Computed values

PET-MAD-S 1.6 (machine-learned potential) predicts that Fr3CsBr4F4 in Amm2 (remark: without LO-TO splitting) has a highest zone-center phonon of 275 cm-1.

r²SCAN gives C in Fd-3m (uniaxially strained by +2.4% along [111]) (remark: without LO-TO splitting) a highest zone-center phonon of 1319 cm-1. When unstrained C (diamond, Fd-3m) is measured, the highest zone-centre phonon is 1332 cm⁻¹ (single crystal, T2g, Raman).

PET-OMAD-S (machine-learned potential) gives TiTa3 in Immm (at 8 GPa) (remark: without LO-TO splitting) a highest zone-center phonon of 231 cm-1.

r²SCAN predicts that Ba2SrMn2O8 in R-3m (-1.5% isotropic strain within the (0001) plane) (remark: without LO-TO splitting) has a highest zone-center phonon of 874 cm-1.

PBEsol gives CdMgSSe in Pmm2 (remark: without LO-TO splitting) a highest zone-center phonon of 332 cm-1.

PBEsol gives La6IrO12 in R-3 (+2.4% uniaxial strain along [0001], other dimensions held) (remark: without LO-TO splitting) a highest zone-center phonon of 638 cm-1.

r²SCAN predicts that A15 V3Pb in Pm-3n (remark: doubtful; without LO-TO splitting) has a highest zone-center phonon of 238 cm-1.

HSE06 predicts that ZrCu2Cd in Fm-3m (remark: without LO-TO splitting) has a highest zone-center phonon of 201 cm-1.

PBEsol gives Hf2Ti3NbN6 in P-6m2 (remark: without LO-TO splitting) a highest zone-center phonon of 689 cm-1.

PBEsol predicts that Pb3HgTe4 in P4/mmm (remark: without LO-TO splitting) has a highest zone-center phonon of 113 cm-1.

rev-vdW-DF2 gives HgB2C8As8 in P-3m1 (remark: without LO-TO splitting) a highest zone-center phonon of 1253 cm-1.

HSE06 gives Na4InI5 in Immm (keeping the Na4AgI5 lattice) (remark: without LO-TO splitting) a highest zone-center phonon of 168 cm-1.

HSE06 predicts that MgIrGa in I4mm (+1% biaxial strain in the (001) plane) (remark: without LO-TO splitting) has a highest zone-center phonon of 329 cm-1.

GAM gives MgHfN2 in R-3m (remark: without LO-TO splitting) a highest zone-center phonon of 618 cm-1.

PBEsol gives GeSi5 in Imm2 (remark: without LO-TO splitting) a highest zone-center phonon of 499 cm-1.

HSE06 predicts that BeCdSeTe in Pmm2 (+1% isotropic strain within the (100) plane) (remark: without LO-TO splitting) has a highest zone-center phonon of 464 cm-1.

PET-MAD-S 1.6 (machine-learned potential) predicts that Cu4Zn2Sn2Se7S in P1 (remark: without LO-TO splitting) has a highest zone-center phonon of 291 cm-1.

rVV10 predicts that GeF4 in I-43m (remark: without LO-TO splitting) has a highest zone-center phonon of 699 cm-1.

r²SCAN predicts that K2ThCu2S4 in C2/m (+0.5% isotropic strain within the (100) plane) (remark: without LO-TO splitting) has a highest zone-center phonon of 310 cm-1.

PBEsol predicts that BaCa3S4 in Cmmm (+4.5% shear strain between [001] and [100]) (remark: without LO-TO splitting) has a highest zone-center phonon of 284 cm-1.

PBEsol gives ilmenite NaNbO3 (-2% isotropic strain within the (0001) plane) (remark: without LO-TO splitting) a highest zone-center phonon of 796 cm-1.

PBEsol gives Eu2BiSb2 in Immm (remark: without LO-TO splitting) a highest zone-center phonon of 137 cm-1.

PBEsol gives HgInCl in F-43m (remark: without LO-TO splitting) a highest zone-center phonon of 87 cm-1.

PET-OMat-S (machine-learned potential) predicts that WNbRuNi in Pmmm (remark: without LO-TO splitting) has a highest zone-center phonon of 251 cm-1.